Simulation summary

Within r²SCAN, Ba₃O₉SrTa₂ (space group P3̄m1, no. 164) is found to have a degree of elongation of the equilibrium particle shape of 1, a flatness of the equilibrium crystal shape of 1.31, a mean surface energy of the equilibrium morphology of 0.88 J/m^2, a formation energy of a 5 nm nanoparticle of -3.163 eV/atom, a sphericity of the equilibrium crystal shape of 0.92 and a proportion of the equilibrium crystal habit covered by {0001} faces of 0.0 %. HfTe₄ (space group P2₁/m, no. 11) was studied in HSE, where its volume per atom equals 37.1 A^3/atom.